Calculated properties

* SiO2(101) (α-cristobalite, 4.9 single silanols/nm²), band of the O-H stretch of weakly hydrogen-bonded OH bonded to Si (one mode per cell) at the reacting site after the step O-H* + Mo(NMe2)4 → O-Mo(NMe2)3* + HNMe2, 1.6 nm² cell: PBEsol (remark: not checked against measurements; the product may have lower forms; rough, from few k-points) infrared intensity (per cell, summed over both in-plane directions) 480 km/mol